DFT results

1. single Ir adatom at a close-packed step on vicinal Cu(100): transition-state theory on RPBE with r2SCAN+rVV10's prefactor (remark: the same calculation in r2SCAN+rVV10 missed its lab check on barriers; the adatom is metastable, as it's lower once it enters or rearranges the surface) rate per path of descending the step by a hop (25 °C) 2.8e-16 s⁻¹, rate per path of descending the step by a hop (100 °C) 1.3e-10 s⁻¹, rate per path of descending the step by a hop (250 °C) 0.00036 s⁻¹, rate per path of descending the step by a hop (400 °C) 1.4 s⁻¹
2. a single Ru adatom at an A step (with a square microfacet), with Mg in every third site of its edge, of Ru(0001): transition-state theory on PBEsol (remark: the same calculation in r2SCAN+rVV10 missed its lab check on barriers; the adatom is metastable, as it's lower once it enters or rearranges the surface; the added element's arrangement is assumed) rate per path of descending the step by a hop (25 °C) 4.1e-06 s⁻¹, rate per path of descending the step by a hop (100 °C) 0.017 s⁻¹, rate per path of descending the step by a hop (250 °C) 230 s⁻¹, rate per path of descending the step by a hop (400 °C) 44000 s⁻¹
3. a single Rh adatom at a close-packed step of Rh(100): transition-state theory on r2SCAN+rVV10 with PBEsol's prefactor (remark: this method missed its lab check on barriers; the program warned about an electronic state; the slab's magnetism may be an artefact) rate per path of descending the step by a hop (25 °C) 3.2e-11 s⁻¹, rate per path of descending the step by a hop (100 °C) 1.3e-06 s⁻¹, rate per path of descending the step by a hop (250 °C) 0.24 s⁻¹, rate per path of descending the step by a hop (400 °C) 200 s⁻¹
4. a single Cu adatom at an A step (with a square microfacet) of Pt(111): transition-state theory on r2SCAN+rVV10 with PBEsol's prefactor (remark: this method missed its lab check on barriers; the slab's magnetism may be an artefact) rate per path of descending the step by a hop (25 °C) 5.6e+06 s⁻¹, rate per path of descending the step by a hop (100 °C) 7.7e+07 s⁻¹, rate per path of descending the step by a hop (250 °C) 1.5e+09 s⁻¹, rate per path of descending the step by a hop (400 °C) 7.8e+09 s⁻¹
5. single Rh adatom at a close-packed step on vicinal Mo(110): transition-state theory on r2SCAN+rVV10 (remark: this method missed its lab check on barriers; the slab's magnetism may be an artefact) rate per path of descending the step by a hop (25 °C) 5.8e-08 s⁻¹, rate per path of descending the step by a hop (100 °C) 0.00048 s⁻¹, rate per path of descending the step by a hop (250 °C) 14 s⁻¹, rate per path of descending the step by a hop (400 °C) 4300 s⁻¹
6. single Rh adatom at an A step (with a square microfacet) of Ir(111): transition-state theory on PBEsol with r2SCAN+rVV10's prefactor (remark: the same calculation in r2SCAN+rVV10 missed its lab check on barriers) rate per path of descending the step by a hop (25 °C) 89 s⁻¹, rate per path of descending the step by a hop (100 °C) 11000 s⁻¹, rate per path of descending the step by a hop (250 °C) 2.7e+06 s⁻¹, rate per path of descending the step by a hop (400 °C) 5.7e+07 s⁻¹
7. single Cu adatom at an A step (with a square microfacet) of Al(111): transition-state theory on RPBE with r2SCAN+rVV10's prefactor (remark: the same calculation in r2SCAN+rVV10 missed its lab check on barriers) rate per path of descending the step by a hop (25 °C) 1.3e+08 s⁻¹, rate per path of descending the step by a hop (100 °C) 1e+09 s⁻¹, rate per path of descending the step by a hop (250 °C) 1e+10 s⁻¹, rate per path of descending the step by a hop (400 °C) 3.6e+10 s⁻¹
8. single Mo adatom at a close-packed step of fcc Co(100): transition-state theory on RPBE (remark: the same calculation in r2SCAN+rVV10 missed its lab check on barriers; the adatom is metastable, as it's lower once it enters or rearranges the surface) rate per path of descending the step by a hop (25 °C) 6e-07 s⁻¹, rate per path of descending the step by a hop (100 °C) 0.0036 s⁻¹, rate per path of descending the step by a hop (250 °C) 72 s⁻¹, rate per path of descending the step by a hop (400 °C) 17000 s⁻¹